| crystal | space group | system | method | remark | result | experiment |
|---|---|---|---|---|---|---|
| Fe2BaS3 | Pm | - | r2SCAN and PBEsol+U | - | electronic permittivity 8.65; refractive index 2.94; birefringence 0.941; reflectance below the gap 0.242; electronic polarisability 23.1 Å³ per formula unit | - |
| cubic FeS2 | - | on the r2SCAN structure | r2SCAN with independent particles and G0W0's gap | - | electronic permittivity 14.9 | electronic permittivity 21.32 (infrared reflectivity oscillator fit) |
| NbI3 | C2/c | - | r2SCAN+rVV10 and HSE06 | has imaginary modes | electronic permittivity 6.29; refractive index 2.51; birefringence 0.752; reflectance below the gap 0.185; electronic polarisability 22.1 Å³ per formula unit; highest polar longitudinal frequency 212 cm-1 | - |